{"compound": "As2TeSe2", "space_group": "C2/m, monoclinic", "method": "r2SCAN+rVV10", "shear modulus μ [GPa]": 18, "elastic modulus [GPa]": 45}
{"compound": "Ta18Al6C12O", "space_group": "P-62m, hexagonal", "system": "treated as non-magnetic", "method": "r2SCAN", "volume per atom [Å³/atom]": 12.9}
{"compound": "Cu2MgSiSeS3", "space_group": "Cm, monoclinic", "method": "r2SCAN, averaged at 300 K, over all directions", "mean hole effective mass mh* [m_e]": 1.23}
{"compound": "ordered AlSb0.5As0.5", "space_group": "I-42d, tetragonal", "method": "HSE06+D3", "calculated band gap [eV]": 1.77}
{"compound": "Hf2NbIn", "space_group": "P4/mmm, tetragonal", "method": "r2SCAN+rVV10", "volume per atom [Å³/atom]": 20.6}
{"compound": "CaCu2Ga3", "space_group": "P6/mmm", "method": "r2SCAN", "E_form [eV/atom]": -0.34}
{"compound": "La3Zn3Ga2", "space_group": "Cmcm", "method": "r2SCAN+rVV10", "incompressibility [GPa]": 56}
{"compound": "Mg5Tc2", "space_group": "P63/mmc", "method": "r2SCAN", "magnetic moment [μB per atom]": 0.00}
{"compound": "Bi6O8S", "space_group": "C2/m, monoclinic", "method": "HSE06", "magnetic moment [μB per atom]": 0.00}
{"compound": "Sn11ReO24", "space_group": "Pmmm, orthorhombic", "method": "HSEsol", "calculated band gap [eV]": 1.20}
{"compound": "calcium dodecaboride", "space_group": "Fm-3m, cubic", "method": "r2SCAN+rVV10", "incompressibility [GPa]": 207}
{"compound": "Zn15Ge17As8P24", "space_group": "P1, triclinic", "system": "treated as non-magnetic", "method": "r2SCANh", "calculated band gap [eV]": 0.85}
{"compound": "Cu3NbTe2S2", "space_group": "Cmm2, orthorhombic", "system": "(310) face", "method": "r2SCAN", "γ_surf [J/m^2]": 0.57}
{"compound": "Ta2VO6", "space_group": "P42/mnm, tetragonal", "system": "(110) face", "method": "r2SCAN+U", "ionization potential (IP) [eV]": 4.82}
{"compound": "BaPd3Cu2", "space_group": "P6/mmm, hexagonal", "system": "(20-21) face", "method": "PBEsol", "E_vac − EF [eV]": 3.67}
{"compound": "Ta3AlC2 MAX phase", "system": "dilute Ba dopant", "method": "r2SCAN", "Ba solution enthalpy [eV]": 5.66, "ΔH_sol(Ba) at saturation [eV]": 5.86, "volume change per Ba solute atom [Å3]": 14.4}